First-principles data

Within r²SCAN with HSE06 band edges, the P<sub>Ga</sub> defect in Ga<sub>4</sub>As<sub>3</sub>P [P-43m] (in the growth that favours it most) is found to have a formation energy with Fermi level in mid gap of 2.12 eV.

Within r2SCAN meta-GGA, the (001) surface plane of Ti<sub>2</sub>Mo<sub>2</sub>Ru [I4/mmm] (half a plane of Ru termination above Ti) is found to have a tensile surface stress averaged over directions of 0.9 N/m.

The (O<sub>i</sub>–Si<sub>Zr</sub>) defect complex in m-ZrO<sub>2</sub> was studied in r2SCAN meta-GGA, where its binding energy (positive if they attract) (Si_Zr(0) + O_i(+1) → Si_Zr–O_i(+1)) equals 0.96 eV, its binding energy (positive if they attract) (Si_Zr(0) + O_i(0) → Si_Zr–O_i(0)) equals 0.66 eV and its binding energy (positive if they attract) (Si_Zr(0) + O_i(-2) → Si_Zr–O_i(-2)) equals 0.93 eV.

Within r²SCAN+rVV10, Ge<sub>3</sub>As<sub>2</sub>P [C2/m] is found to have an exfoliation energy of 19.0 meV/Å², an exfoliation energy of 64 meV/atom, a layer ionisation energy of 5.56 eV and a layer electron affinity of 3.78 eV.

The (10-11) surface plane of Sc<sub>3</sub>VO<sub>6</sub> [R-3] (half a plane of V termination above O) was studied in r²SCAN+U, where its outer atoms move out from slab middle (V) equals 0.05 Å.

Within HSE06 hybrid DFT, C on S's site next to Ti on Mo's site in 2H-MoS2 [P63/mmc] is found to have a binding energy (positive if they attract) (Fermi level at the valence band's top) of 0.21 eV, a binding energy (positive if they attract) (Fermi level at mid-gap) of -0.08 eV, a binding energy (positive if they attract) (Fermi level at the conduction band's bottom) of -0.92 eV and a binding energy (positive if they attract) (between neutral defects) of 0.21 eV.

Within r²SCAN with HSE06 band edges, P vacancy in CaAgP [P-62m] (site 1a at 0 0 0, in the growth that favours it most) is found to have a formation energy with Fermi level in mid gap of 1.27 eV.

Within r²SCAN+rVV10 with HSE06 band edges, the Cr<sub>In</sub> defect in InAlSb<sub>2</sub> [P-4m2] is found to have a unpaired electrons (charge 0) of 3, a unpaired electrons (charge -1) of 4 and a unpaired electrons (charge -2) of 5.